Calculated properties

With LDA, we obtain for GeSe (P63/mmc) a density of states within about 0.4 eV of the Fermi level of 0.162 states/eV per atom.